{"compound": "ZrTiO4", "space_group": "P21", "system": "(001) surface, 15.4 Å film", "method": "r²SCAN", "ionization potential [eV]": 4.39}
{"compound": "germanium monophosphide", "system": "two-dimensional structure", "method": "GGA-PBE", "ionization potential [eV]": 5.67}
{"compound": "(0 1 0) Ga₄PAsSb₂ surface", "space_group": "Cm", "system": "10.3 Å film", "method": "HSE06@PBE", "ionization potential [eV]": 5.09}
{"compound": "(11-20) lithium borocarbide surface", "space_group": "P6₃/mmc", "system": "5.5 Å film", "method": "GGA-PBE", "ionization potential [eV]": 4.18}
{"compound": "β-Ga2O3", "space_group": "C2/m", "system": "(100) surface, 17.9 Å film", "method": "HSE06@PBE", "ionization potential [eV]": 8.39}
{"compound": "SrCu2O3", "space_group": "Pmmn", "system": "(100) surface, 8.0 Å film", "method": "r²SCAN+D4", "ionization potential [eV]": 4.29}
{"compound": "(1 0 0) Ga₄AlPAs₄ surface", "space_group": "Imm2", "system": "6.0 Å film", "method": "HSE06@PBE", "ionization potential [eV]": 5.57}
{"compound": "gallium(III) arsenide", "system": "slab model of the (110) surface, about 8 Å thick, with Sb for the outermost As", "method": "r²SCAN", "ionization potential [eV]": 4.66}
{"compound": "Ta2O5", "space_group": "Cmmm", "system": "(010) surface, 6.6 Å film", "method": "HSE06@PBE", "ionization potential [eV]": 6.85}
{"compound": "(11-20) β-potassium bismuth disulfide surface", "system": "8.2 Å film", "method": "GGA-PBEsol", "ionization potential [eV]": 4.45}
{"compound": "(0001) β-trisilicon tetranitride surface", "space_group": "P6₃/m", "system": "5.9 Å film", "method": "HSE06@PBE", "ionization potential [eV]": 7.04}
{"compound": "β-Ge3N4", "space_group": "P63/m", "system": "(0001) surface, 7.8 Å film", "method": "HSE06@PBE", "ionization potential [eV]": 6.80}